First-principles data

## Pb2HfSnS6 (Pmm2)
GLLB-SC results
remark: doubtful
hole effective mass mh* harmonically averaged over directions: 0.612 m_0

## Ga₂PAs (P4̄m2, #115), ε_biax = +1% in the (100) plane
PBEsol results
hole effective mass mh* harmonically averaged over directions: 0.132 m_0
energy relative to the unstrained structure: 2.207 meV per atom
direction-averaged in-plane stress σip (positive for tension): 1.639 GPa